Compound & Symmetry & Case & Method & Remark & Work function φ [eV] \\
\hline
ScHf4Rh5 & P4/mmm & (110) surface, 6.9 Å film & DFT-PBEsol & - & 4.1 \\
S2 Sc5 & C2/c, no. 15 & (110) face, 11.0 Å film & vdW-DF3-opt2 & - & 3.5 \\
Ni3 Ru5 & P$\bar{6}$m2, no. 187 & (11$\bar{2}$0) face, 6.6 Å film & DFT (r2SCAN) & - & 4.5 \\
Ba2Pd6GeAs & R-3m & (11-20) surface, 13.3 Å film & DFT (r2SCAN) & - & 3.8 \\
Sc2Zn2Sn & P4/mbm & (100) surface, 6.8 Å film & DFT (LDA) & - & 3.7 \\
Y2ZnAl & Fm-3m & (110) surface, 5.0 Å film & DFT-PBEsol & - & 3.4 \\
Zr2VC & P63/mmc & (11-20) surface, 6.4 Å film & r2SCAN+D3(BJ)-ATM & doubtful & 3.2 \\
Co1 Ga1 Ru1 V1 & F$\bar{4}$3m, no. 216 & (110) face, 8.2 Å film & DFT-PBEsol & - & 4.7 \\
Ga2 Ir1 O6 & - & (010) surface slab, about 10 Å thick (on the ordered crystal's own axes) & hybrid DFT (HSE06) & - & 7.5 \\
Y2PdGe & Amm2 & (010) surface, 7.7 Å film & TM & - & 3.4 \\
LaCoGe3 & I4mm & (100) surface, 6.5 Å film & hybrid DFT (HSE06) & - & 4.0 \\
Ru3 Ti5 & - & (110) surface slab, about 9 Å thick, with Fe for the outermost Ru & DFT (r2SCAN) & - & 4.2 \\
Pd5 Rh1 & P4/mmm, no. 123 & (110) face, 5.8 Å film & TASK & - & 4.6 \\
D023 MgAg3 & I4/mmm & (100) surface, 4.1 Å film & r2SCAN+rVV10 & - & 4.2 \\
N1 Np2 Sb1 & R$\bar{3}$m, no. 166 & (11$\bar{2}$0) face, 8.3 Å film & DFT-PBEsol & - & 3.0 \\
Ti2NbCN2 & I4mm & (100) surface, 6.1 Å film & r2SCAN+D3(BJ)-ATM & - & 3.4 \\
Li1 Na1 Nb2 Se4 & P$\bar{3}$m1, no. 164 & (10$\bar{1}$0) face, 9.1 Å film & SOGGA & - & 4.2 \\
Ti6C2N & P42/mnm & (100) surface, 7.4 Å film & HISS & - & 3.0 \\
TiVGe & I4/mmm & (001) surface, 6.9 Å film & optB88-vdW & - & 3.8 \\
Nb2 Si2 Ta1 & P4/mbm, no. 127 & (100) face, 13.4 Å film & r2SCAN+SOC & - & 4.3 \\
Ti3Cu2O & P4132 & (001) surface, 8.3 Å film & vdW-DF-cx & - & 3.5 \\
ordered MgIn$_{0.75}$Ga$_{0.25}$ & P4/mmm, no. 123 & (110) face, 4.5 Å film & hybrid DFT (HSE06) & doubtful & 3.8 \\
Nb4 Se8 Sn1 & F$\bar{4}$3m, no. 216 & (001) face, 5.3 Å film & hybrid DFT (HSE06) & - & 5.1 \\
Ga1 Ti3 Zn2 & Cmmm, no. 65 & (100) face, 7.9 Å film & r2SCAN+SOC & - & 4.1 \\
Bi1 Cu2 Sn1 & P$\bar{3}$m1, no. 164 & (10$\bar{1}$0) face, 7.3 Å film & DFT (r2SCAN) & - & 4.3 \\
Ti3GaC & P4/mbm & (100) surface, 8.7 Å film & DFT (r2SCAN) & - & 2.6 \\
Au1 Cu2 In1 Sn4 & P$\bar{3}$m1, no. 164 & (10$\bar{1}$0) face, 11.3 Å film & hybrid DFT (HSE06) & - & 4.1 \\
Cu1 Nb2 & - & (001) surface slab, about 9 Å thick & DFT (r2SCAN) & - & 3.6 \\
VPt4Pd2 & C2/m & (100) surface, 8.6 Å film & optB86b-vdW & - & 5.1 \\
Ag2 Pt3 & - & (0001) surface slab, about 12 Å thick & r2SCAN-L & - & 5.8 \\
Y6GaSn2 & P-62m & (10-10) surface, 7.1 Å film & optB88-vdW & - & 2.6 \\
SrNiGe2 & Cmcm & (001) surface, 4.2 Å film & DFT (LDA) & - & 3.1 \\